Calculated properties

| Crystal | Space group | Case | Functional | Result |
|---|---|---|---|---|
| Sn3Se4Te2 | P-6m2 | - | r2SCAN+D3(BJ) | theoretical density 6.008 g/cc; mean nearest-neighbour distance 2.790 Å; lattice constant a 4.074 Å; c-axis length 17.83 Å; average Sn-site bond length (6 nearest neighbors) 2.938 Å |
| Li2Bi2O2SSe | P4mm | - | HSE06+D3 | theoretical density 7.194 g/cc; mean nearest-neighbour distance 2.365 Å; lattice constant a 3.899 Å; c-axis length 8.729 Å; average Li-site bond length (8 nearest neighbors) 2.606 Å |
| BaIrGeO6 | P312 | - | PBEsol | total magnetic moment per atom 0.21 μB/atom |
| Mg2Be2ZnTe5 | R3m | - | r2SCAN | electronic DOS in a window of about ±0.2 eV centered on the Fermi energy 0.211 states/eV per atom |
| HfSe | P63/mmc | - | r2SCAN | enthalpy of formation -1.20 eV/atom |
| Co2CuAl4 | C2/m | - | PBEsol | electronic DOS in a window of about ±0.2 eV centered on the Fermi energy 0.713 states/eV per atom; spin polarisation near the Fermi level -22.18 %; polycrystalline shear modulus in the Voigt-Reuss-Hill approximation 53.21 GPa; E_VRH 138.7 GPa; largest local magnetic moment (spin contribution) 0.344 Bohr magnetons; Poisson's ratio ν_H in the Hill approximation 0.303 |
| Ba2IrCrO6 | Fm-3m | - | PBE+U | V/N 13.2 Å³/atom |
| RbMgCrCl6 | P312 | on the lattice of RbMgCrBr6 | PBEsol | largest local magnetic moment (spin contribution) 2.858 Bohr magnetons |